Calculated properties

TiO$_{2}$(101) (anatase, initially bare) after HCl adsorption to a surface coverage of 1.7 per square nanometer, reaction HCl(g) → HCl(surface, split or whole), 1.16 nm^2 surface supercell | rev-vdW-DF2//r²SCAN+rVV10 (remark: not checked against measurements) | mean reaction energy between zero coverage and this coverage: -0.98 eV | mean differential reaction energy over the coverage step from 0.9 per nm² to this coverage: -1.06 eV
initially bare Cu(110), after adsorbing 5.6 F per nm², reaction HF(g) → F(surface) + 1/2 H2(g), 0.72 nm² cell | rev-vdW-DF2//r²SCAN+rVV10 (remark: r2SCAN+rVV10 missed its lab check) | mean reaction energy between zero coverage and this coverage: -0.39 eV
α-Al$_{2}$O$_{3}$(0001) bearing 15.3 bridging OH groups per nm², after uptake of 2.9 HCl per nm², reaction HCl(g) → HCl(surface, split or whole), 1.37 nm^2 surface supercell | RPA@PBEsol//r²SCAN+rVV10 (remark: not checked against measurements) | mean reaction energy between zero coverage and this coverage: -0.50 eV
H-adsorbed a-InGaZnO$_{4}$ (surface density 3.4 H nm⁻², no preadsorbed species), reaction H(g) → H(surface), 1.16 nm^2 surface supercell | HSE06//r²SCAN+rVV10 (remark: not checked against measurements; a rebuilt layer, which a real surface needn't reach; one patch of a glass that a learned potential made) | mean reaction energy between zero coverage and this coverage: -3.10 eV
O/Al(110) with 2.2 O atoms nm⁻² adsorbed on the originally clean surface, reaction 1/2 O2(g) → O(surface), 0.90 nm^2 surface supercell | rev-vdW-DF2//r²SCAN+rVV10 (remark: r2SCAN+rVV10 missed its lab check) | mean reaction energy between zero coverage and this coverage: -4.18 eV | mean differential reaction energy over the coverage step from 1.1 per nm² to this coverage: -4.26 eV
Si$_{0.5}$Ge$_{0.5}$(100)-(2×1) with one H on each dimer atom, after exchanging 0.8 H per nm² for I, reaction H(surface) + 1/2 I2(g) → I(surface) + 1/2 H2(g), 1.23 nm^2 surface supercell | RPBE//r²SCAN+rVV10 (remark: r2SCAN+rVV10 missed its lab check on metals; one random arrangement of the alloy) | mean reaction energy between zero coverage and this coverage: -0.81 eV
H-terminated Si(111) (one H per top Si atom) with 10.4 H per nm² additionally adsorbed, reaction H(g) → H(surface), 1.15 nm^2 surface supercell | r²SCAN+rVV10 (remark: this method missed its lab check on metals; a rebuilt layer, which a real surface needn't reach) | mean reaction energy between zero coverage and this coverage: -2.23 eV
(10$\bar{1}$0)-oriented wurtzite ZnO with 1.5 HBr/nm² adsorbed on a previously adsorbate-free surface, reaction HBr(g) → HBr(surface, split or whole), 1.34 nm^2 surface supercell | HSE06//r²SCAN+rVV10 (remark: not checked against measurements) | mean reaction energy between zero coverage and this coverage: -2.34 eV | mean differential reaction energy over the coverage step from 0.7 per nm² to this coverage: -2.48 eV
α-cristobalite SiO$_{2}$(101) precovered with 4.9 F/nm², with a further 4.9 HF/nm² adsorbed, reaction HF(g) → HF(surface, split or whole), 1.63 nm^2 surface supercell | rev-vdW-DF2//r²SCAN+rVV10 (remark: not checked against measurements; a rebuilt layer, which a real surface needn't reach) | mean reaction energy between zero coverage and this coverage: -0.53 eV | mean differential reaction energy over the coverage step from 3.7 per nm² to this coverage: -0.60 eV
clean (100) surface of cubic TaN after uptake of 7.8 Cl atoms/nm², reaction 1/2 Cl2(g) → Cl(surface), 0.77 nm^2 surface supercell | RPBE//r²SCAN+rVV10 (remark: not checked against measurements; r2SCAN+rVV10's magnetism here may be an artefact; the starting surface has a lower form) | mean reaction energy between zero coverage and this coverage: -2.08 eV | mean differential reaction energy over the coverage step from 5.2 per nm² to this coverage: -1.59 eV
hydroxylated monoclinic HfO2(-111), with 2.3 terminal OH and 2.3 bridging OH per nm², after replacing 0.8 OH per nm² by Br, reaction OH(surface) + 1/2 Br2(g) → Br(surface) + 1/2 O2(g) + 1/2 H2(g), 1.31 nm² cell | HSE06//r²SCAN+rVV10 (remark: not checked against measurements) | mean reaction energy between zero coverage and this coverage: 1.56 eV
bare RuAl(110) following sulfur adsorption, 1.0 × 10¹⁴ cm⁻² S added, reaction 1/2 S2(g) → S(surface), 1.00 nm^2 surface supercell | r²SCAN+rVV10 (remark: this method missed its lab check; r2SCAN+rVV10's magnetism here may be an artefact) | mean reaction energy between zero coverage and this coverage: -3.05 eV
N/Ir(111) with 7.9 N atoms nm⁻² adsorbed on the originally clean surface, reaction N(g) → N(surface), 0.76 nm^2 surface supercell | r²SCAN+rVV10 (remark: this method missed its lab check) | mean reaction energy between zero coverage and this coverage: -4.69 eV
monolayer MoS2, after replacing 11.5 S per nm² by O, reaction S(surface) + 1/2 O2(g) → O(surface) + 1/2 S2(g), 1.40 nm² cell | RPBE//r²SCAN+rVV10 (remark: not checked against measurements) | mean reaction energy between zero coverage and this coverage: -0.42 eV
hydroxylated MgO(111), with 13.1 bridging OH per nm², after replacing 1.1 OH per nm² by Cl, reaction OH(surface) + HCl(g) → Cl(surface) + H2O(g), 0.92 nm² cell | RPBE//r²SCAN+rVV10 (remark: not checked against measurements) | mean reaction energy between zero coverage and this coverage: -0.29 eV
initially bare Mo(100), after adsorbing 2.5 S per nm², reaction H2S(g) → S(surface) + H2(g), 0.79 nm² cell | r²SCAN+rVV10 (remark: this method missed its lab check; r2SCAN+rVV10's magnetism here may be an artefact) | mean reaction energy between zero coverage and this coverage: -3.75 eV
previously bare (111) facet of bixbyite-phase In$_{2}$O$_{3}$ on which O atoms at an areal density of 1.7 nm⁻² have each been replaced with 2 Cl, reaction O(surface) + 2 HCl(g) → 2 Cl(surface) + H2O(g), 1.78 nm^2 surface supercell | rev-vdW-DF2//r²SCAN+rVV10 (remark: not checked against measurements) | mean reaction energy between zero coverage and this coverage: -2.71 eV | mean differential reaction energy over the coverage step from 0.6 per nm² to this coverage: -2.65 eV
AlN(0001), with NH2 on three in four of the top Al atoms and NH3 on the rest, after adsorbing 8.0 HF per nm², reaction HF(g) → HF(surface, split or whole), 1.00 nm² cell | HSE06//r²SCAN+rVV10 (remark: not checked against measurements; the polar slab has an unscreened field) | mean reaction energy between zero coverage and this coverage: -1.68 eV | mean differential reaction energy over the coverage step from 6.0 per nm² to this coverage: -1.65 eV
bare NiAl(110) following iodine adsorption, 1.1 × 10¹⁴ cm⁻² I added, reaction 1/2 I2(g) → I(surface), 0.92 nm^2 surface supercell | RPBE//r²SCAN+rVV10 (remark: r2SCAN+rVV10 missed its lab check) | mean reaction energy between zero coverage and this coverage: -1.08 eV
bare TiN(100) following bromine adsorption, 1.4 × 10¹⁴ cm⁻² Br added, reaction HBr(g) → Br(surface) + 1/2 H2(g), 0.71 nm^2 surface supercell | RPBE//r²SCAN+rVV10 (remark: not checked against measurements) | mean reaction energy between zero coverage and this coverage: -1.45 eV
Cl/Ni(111) with 19.2 Cl atoms nm⁻² adsorbed on the originally clean surface, reaction 1/2 Cl2(g) → Cl(surface), 0.62 nm^2 surface supercell | rev-vdW-DF2//r²SCAN+rVV10 (remark: r2SCAN+rVV10 missed its lab check; a lower structure may exist; a rebuilt layer, which a real surface needn't reach; its electronic state is in doubt) | mean reaction energy between zero coverage and this coverage: -1.14 eV | mean differential reaction energy over the coverage step from 14.4 per nm² to this coverage: -0.55 eV
H/Ru(0001) with 23.8 H atoms nm⁻² adsorbed on the originally clean surface, reaction H(g) → H(surface), 0.76 nm^2 surface supercell | r²SCAN+rVV10 (remark: this method missed its lab check) | mean reaction energy between zero coverage and this coverage: -2.68 eV
H/W(110) with 4.7 H atoms nm⁻² adsorbed on the originally clean surface, reaction H(g) → H(surface), 0.85 nm^2 surface supercell | rev-vdW-DF2//r²SCAN+rVV10 (remark: r2SCAN+rVV10 missed its lab check) | mean reaction energy between zero coverage and this coverage: -3.16 eV
HBr/m-ZrO$_{2}$($\bar{1}$11) at a coverage of 6.8 HBr per nm², starting from the clean surface, reaction HBr(g) → HBr(surface, split or whole), 1.33 nm^2 surface supercell | (RPA+rSE)@PBEsol//r²SCAN+rVV10 (remark: not checked against measurements; a rebuilt layer, which a real surface needn't reach; rSE may overbind here) | mean reaction energy between zero coverage and this coverage: -1.34 eV